DFT results

amorphous phase of InGaZnO4 (3 K/ps quench), O atom (bonded to 1 In, 2 Ga and 1 Zn at 1.91 to 2.13 Å), quenched sample no. 1, free of defects / HSE06 on r2SCAN geometries (remark: such values missed their lab check; a learned potential made the glass; the sign means little, as η is near 1) / C_Q(¹⁷O): 3.47 MHz